{"compound": "Ra4BiP3H4", "space_group": "R3m", "method": "DFT (r2SCAN)", "electron effective mass [m_e]": 0.49}